{"formula": "ZrO2:(Al,Ta) in the polar Pca2₁ phase, on 12.5% and 12.5% of cation sites respectively", "case": "stress-free, one quasi-random Zr24Al4Ta4O64 cell", "xc": "DFT (LDA)", "remark": "not checked against measurements", "average ion-clamped dielectric constant ε_∞": 5.39}
{"formula": "second transition state in the aqueous cleavage of the Si-Si bond of SiH2F-SiH3 (a cluster model of silicon) by HF2⁻", "case": "3 further explicit waters, etchant at 1 mol/L, associative path; at this point: Si-Si breaks", "xc": "B3LYP-D4/C-PCM", "r(Si–Si_leaving) [Å]": 3.088, "imag. freq. (abs. value) [cm^-1]": 86}